{"formula": "one In atom adsorbed on bare NiSi(010) (Pnma, b < a and b < c)", "xc": "transition-state theory on RPBE with r2SCAN+rVV10's prefactor", "remark": "the same calculation in r2SCAN+rVV10 missed its lab check on barriers; probably depends on the cell's size; the thin slab distorts; the surface is metastable, as it has a lower form", "hopping rate per path in the second easiest direction at 25 °C [s⁻¹]": 3200, "hopping rate per path in the second easiest direction at 100 °C [s⁻¹]": 220000, "hopping rate per path in the second easiest direction at 250 °C [s⁻¹]": 2.9e+07, "hopping rate per path in the second easiest direction at 400 °C [s⁻¹]": 4.3e+08}